{"formula": "FeMnRh₁₄", "sg": "P4/mmm", "xc": "r2SCAN meta-GGA", "enthalpy of formation [eV per atom]": -0.07}
{"formula": "Ca2Ag5Zn2", "sg": "P4/mmm", "xc": "r2SCAN meta-GGA", "enthalpy of formation [eV per atom]": -0.18}
{"formula": "Cs2RaAm2O7", "sg": "I4/mmm", "xc": "r2SCAN meta-GGA", "enthalpy of formation [eV per atom]": -2.52}
{"formula": "Al₃Ca₂GaIr₂", "sg": "Cm", "xc": "r2SCAN meta-GGA", "enthalpy of formation [eV per atom]": -0.74}
{"formula": "C₄H₁₈Cl₄MnN₈O₄", "sg": "P2₁/c", "xc": "r2SCAN+rVV10", "enthalpy of formation [eV per atom]": -0.71}
{"formula": "Cl₆CuKSb", "sg": "P1", "xc": "r2SCAN+rVV10", "enthalpy of formation [eV per atom]": -1.23}
{"formula": "EuF₈Sb", "sg": "P2₁/m", "xc": "r2SCAN meta-GGA", "enthalpy of formation [eV per atom]": -3.05}
{"formula": "Cu₅Y₆", "sg": "Immm", "xc": "r2SCAN meta-GGA", "enthalpy of formation [eV per atom]": -0.15}
{"formula": "Co₂YZn₉", "sg": "I4₁/amd", "xc": "r2SCAN meta-GGA", "enthalpy of formation [eV per atom]": -0.17}
{"formula": "CaMg₂Pd₃", "sg": "P4/mmm", "xc": "r2SCAN meta-GGA", "enthalpy of formation [eV per atom]": -0.66}
{"formula": "C₆H₁₈Cl₂N₁₈NiO₄", "sg": "P3", "xc": "r2SCAN+rVV10", "enthalpy of formation [eV per atom]": -0.07}
{"formula": "Co₃Fe₂Si", "sg": "Cmmm", "xc": "r2SCAN meta-GGA", "enthalpy of formation [eV per atom]": -0.31}